DFT results

crystal & symmetry & system & method & result \\
\hline
DyNi4Si (201) & No. 65 & spin polarization neglected & r2SCAN & surface energy 2.07 J/m2 \\
rock-salt CdS & - & temperature: 600, bands: hse06, carriers: holes, doping: 21 & strained cells' levels (r²SCAN, without spin-orbit coupling) & holes' deformation potential 2.6 eV \\